Q: What does BEEF-vdW give for TiAlCu3 intermetallic in R3m (ordered, space group R3m, 50% unlike pairs) (remark: doubtful: it includes the strain energy of another functional's geometry)?
A: The energy relative to the R3m ordering with 57% unlike pairs is 12.95 meV per atom.